Within r2SCAN+rVV10, one Xe atom in a-SiN:H ([H] = 20 at.%, cell composition Si₄₄N₆₂H₂₆) (at one cell's bottleneck, in a ring of 8 Si and 8 N atoms, centred 1.27 Å from the nearest atom of the undisturbed glass, closest contact Xe to H 2.46 Å, at the transition state) (remark: the glass is a bond-switching model) is found to have a Bader charge of Xe of 0.04 e, a largest displacement of an atom of the glass of 1.33 Å and a strain energy of the glass of 1.99 eV.